1. 4H-SiC (P63mc), interstitial B, net spin 0 μB at charge +1 and 1 μB at charge 0, in a metastable form at charge +1: hybrid DFT (HSE06) (remark: one charge is never the lowest (negative U)) transition level above valence band (+1/0) 2.04 eV, transition level below conduction band (+1/0) 1.10 eV
2. aqueous-phase reaction between HF and Ti(OH)3(OSi(OH)3) producing SiF(OH)3 and Ti(OH)4, 1 molar in pure water, molecules treated as undissociated, explicit solvent omitted: LC-ωPBE-D3(BJ)/SMD//B3LYP-D4 (remark: checked against only a few measurements; the continuum hydrates HF too weakly) Gibbs energy of reaction at 25 °C -28.3 kJ/mol
3. gaseous GeHMe2Cl, name: chlorodimethylgermane: r2SCAN-D4//ωB97X-D3(BJ) (remark: not checked against measurements) vertical ionization energy 10.07 eV, adiabatic ionization energy 9.59 eV
4. bcc Mo(110) / P-3m1 Pt2Al3(11-20) junction, stacking from bottom to top, 11:2 coincidence cell, strain ≤ 0.6%, close-packed rows rotated by 9° from one crystal to the next: DFT (r2SCAN) (remark: an idealized interface) interlayer spacing (between the lower Mo and the upper Pt2Al3) 2.34 Å, shortest Mo-Al distance (between the lower Mo and the upper Pt2Al3) 2.59 Å, shortest Mo-Pt distance (between the lower Mo and the upper Pt2Al3) 2.65 Å
5. an isolated pair of neutral Cl and Hf atoms, lowest electronic state found, head-on collision, by centre-of-mass energy: scalar-relativistic Hartree-Fock (remark: not checked against measurements) distance of closest approach (at 300 eV) 0.823 Å, distance of closest approach (at 1000 eV) 0.583 Å, distance of closest approach (at 3000 eV) 0.4139 Å
6. amorphous SiO2 surface at a coverage of 4.1 Si-CH3 groups per nm², Hf atom (bonded to 4 I, and to 2 O of the surface) of intact adsorbed HfI4, θ = 0.69 nm⁻²: PBEsol ΔSCF on r2SCAN+rVV10 geometries (remark: not checked against measurements; one small patch, and a learned potential made the glass; at best metastable, as a reacted form is lower; less sure for a transition metal in a compound) core-level Hf 4f7/2 binding-energy shift (relative to Hf bonded to 4 I in gaseous HfI4) -1.56 eV
7. parallel bilayer of CdI2-type CaCl2 on InSe midway between AbbA BcA and AbbA CaB stacking, registry given bottom first, anions in caps, strained to a shared lattice constant a: r2SCAN+rVV10 (remark: not checked against measurements) energy relative to AbbA BcA stacking 14.48 meV per unit cell, interlayer spacing between the facing atomic planes 3.231 Å, electrostatic potential step (vacuum above minus below) 73.7 mV
8. amorphous Ga-Zn oxide (Ga:Zn = 1:5), O atom (bonded to 4 Zn; 2.77 Å from the defect) at an O vacancy holding one H (charge -1; as H on metal; the missing O was bonded to 1 Ga and 3 Zn; nearest metals Zn at 1.4 Å, Zn at 1.9 Å, Zn at 2.0 Å, Ga at 2.3 Å and Zn at 3.3 Å): HSE06 on r2SCAN geometries (remark: such values missed their lab check; a learned potential made the glass; it may ionize in a larger cell; metals trap two of the electrons, and in HSE06 such forms are almost never as stable as charge +1) quadrupole coupling C_Q of ¹⁷O -3.50 MHz
9. bare Ta(110), ordered monolayer of the phosphonic acid C10H6F17O3P (R-PO(OH)2 → RPO3H* + ½ H2, R = 1H,1H,2H,2H-perfluorodecyl): BEEF-vdW on rev-vdW-DF2 geometries (remark: this kind of calculation missed its lab check) packing density with the lowest energy per molecule (out of 2.61, 3.26 and 3.72) 2.61 molecules/nm²
10. N(CH3)2 + O → CH3NCH2 + OH reaction with all species adsorbed on Cu(111): harmonic transition-state theory on rev-vdW-DF2 (remark: this method missed its lab check on barriers) log10 of the forward rate constant in s⁻¹ (200 °C, per site at unit coverages) 6.5, log10 of the forward rate constant in s⁻¹ (300 °C, per site at unit coverages) 7.7, log10 of the forward rate constant in s⁻¹ (400 °C, per site at unit coverages) 8.6, log10 of the backward rate constant in s⁻¹ (300 °C, per site at unit coverages) 2.9
11. gas-phase dissociative electron attachment e⁻ + GeMe3(NHtBu) → GeMe3 + NHtBu⁻: B2GP-PLYP-D3(BJ)//ωB97X-D3(BJ) (remark: not checked against measurements) thermochemical threshold energy at 0 K 2.84 eV
12. H-terminated Ge(100)-(2×1) (one H per dimer atom), band of the symmetric Mo-O stretch of O bonded to Mo (one mode per cell) at the reacting site after the step Ge-H* + MoO2Cl2 → Ge-MoO2Cl* + HCl, lateral cell size 1.3 nm²: r2SCAN+rVV10 (remark: the product may have lower forms) harmonic wavenumber 1010 cm-1, harmonic wavenumber with D in place of H 1010 cm-1
13. gas-phase reaction Hf(CH3O)3Cp + cyclo[OSiH2OSiH2] → Hf(OSiH2OSiH2OCH3)(CH3O)2Cp, second reactant: a molecular model of a siloxane ring of two Si; surface modeled: silica: transition-state theory with Eckart tunneling on r2SCAN-D4//ωB97X-D3(BJ) (remark: not checked against measurements; in ωB97M-V at 300 °C it's limited by collisions, so only an upper bound; overstated, as the saddle lies below the reactants) log10 of the rate constant in cm³ molecule⁻¹ s⁻¹ (100 °C, high-pressure limit) -9.6, log10 of the rate constant in cm³ molecule⁻¹ s⁻¹ (200 °C, high-pressure limit) -9.5, log10 of the rate constant in cm³ molecule⁻¹ s⁻¹ (300 °C, high-pressure limit) -9.5, log10 of the rate constant in cm³ molecule⁻¹ s⁻¹ (400 °C, high-pressure limit) -9.5
14. a single W adatom on Si0.5Ge0.5(100)-(2×1), with one H on each dimer atom, including any reaction with the surface: rev-vdW-DF2 (remark: the same calculation in r2SCAN+rVV10 missed its lab check; it reacts with the surface, and a lower structure may well be missing) binding energy against the free atom (positive if bound) 4.97 eV
15. *CH3N → *CH2N + *H on Al3Ti(110) (Al-terminated): harmonic transition-state theory on rev-vdW-DF2 (remark: this method missed its lab check on barriers) log10 of the forward rate constant in s⁻¹ (200 °C) 2.7, log10 of the forward rate constant in s⁻¹ (300 °C) 4.5, log10 of the forward rate constant in s⁻¹ (400 °C) 5.7, log10 of the backward rate constant in s⁻¹ (300 °C, per site at unit coverages) 8.3
16. bare alpha-Al2O3 (0001), surface Al atom (bonded to 3 O, and to P of the adsorbate; 0.3 Å above the adsorbate-free surface's top heavy atom) beside intact adsorbed PH3, θ = 0.73 nm⁻²: HSE06 ΔSCF on r2SCAN+rVV10 geometries (remark: its lab check passed, but had no case like this) core-level Al 2p3/2 binding-energy shift (relative to the substrate's own line) -0.18 eV
17. a-Ta2O5 (4.7 OH/nm²), reaction O-H* + RuCpEt(CO)2 → O-RuEt(CO)2* + CpH (RuCpEt(CO)2 = dicarbonyl(cyclopentadienyl)(ethyl)ruthenium), surface cell area 1.27 nm², p = 10 Pa: transition-state theory on ωB97M-V//r2SCAN+rVV10 (remark: r2SCAN+rVV10 missed its lab check on sticking probabilities; one patch of a glass that a learned potential made; the slab has a lower form; with estimated vibrations) log10 of the rate constant of the reaction from the adsorbed state in s⁻¹ (250 °C) -4.0
18. RhCl(CO)2 + Al → Rh(CO)2 + AlCl reaction with all species adsorbed on Rh(111): harmonic transition-state theory on r2SCAN+rVV10//rev-vdW-DF2 (remark: the same calculation in rev-vdW-DF2 missed its lab check on barriers; the saddle is only one stage's, and another may be higher; DFT didn't follow the whole path; the slab's lower magnetic state isn't used) log10 of the forward rate constant in s⁻¹ (200 °C, per site at unit coverages) 9.1, log10 of the forward rate constant in s⁻¹ (300 °C, per site at unit coverages) 9.7, log10 of the forward rate constant in s⁻¹ (400 °C, per site at unit coverages) 10.2, log10 of the backward rate constant in s⁻¹ (300 °C, per site at unit coverages) 2.7
19. diamond cubic Si (Fd-3m), Nb on Si's site: r2SCAN with HSE06 band edges zero phonon line (hole capture at charge -1) 0.71 eV
20. decomposition of surface-bound Al(C2H5)Cl to surface-bound AlCl and C2H5 on aluminum-terminated RuAl(100): RPBE//rev-vdW-DF2 (remark: this method puts whole depositions too far uphill) reaction energy (each species adsorbed separately) 0.31 eV
21. baddeleyite-type HfO2, Hf-site Ru, charge 0, spin 1, about C1 symmetry, nucleus: O with 1 Ru at 1.95 Å and 2 Hf at 2.07 to 2.09 Å, 1.95 Å from the atom with the most spin: hybrid DFT (HSE06) principal ¹⁷O hyperfine value (smallest in size) 0.45 MHz, principal ¹⁷O hyperfine value (middle in size) 4.86 MHz, principal ¹⁷O hyperfine value (largest in size) -11.5 MHz, core-polarization part of the isotropic ¹⁷O hyperfine coupling 1.84 MHz
22. zinc blende GaP (F-43m), Ga-site Ru, μ_tot(q = +1) = 0 μB, μ_tot(q = 0) = 1 μB: HISS (remark: such values missed their lab check) vertical emission energy if radiative (electron capture at charge +1) 1.42 eV, vertical photoionization energy (electron release from charge 0) 1.88 eV, vertical emission energy if radiative (hole capture at charge 0) 0.66 eV, vertical photoionization energy (hole release from charge +1) 1.12 eV
23. zinc blende AlAs (F-43m), complex formed by As-site O and H at an interstitial site, charge 0, Cs symmetry, local vibrational mode: the 6th highest of 10 found about its light atoms, mostly of atoms other than the defect's H and O, in a phonon gap: DFT (r2SCAN) (remark: further local modes may be missing) share of the mode's kinetic energy (on a nearby As, the lower in share of 2 such) 0.04
24. bare, unpassivated NiSi(010) (space group No. 62, Pnma setting, b shortest), surface Ni atom (bonded to 5 Si, and to Mo of the adsorbate; level with the adsorbate-free surface's top heavy atom) beside reacted Mo(CO)6 (split into C5MoO5 (on Ni and Si) and CO (on Ni)), θ = 0.89 nm⁻²: r2SCAN+rVV10 (remark: the thin slab distorts; the surface is metastable, as it has a lower form; other products may be lower) shortest bond length Ni-Si 2.31 Å, longest bond length Ni-Si 2.68 Å, bond length Ni-Mo (to the adsorbate) 2.98 Å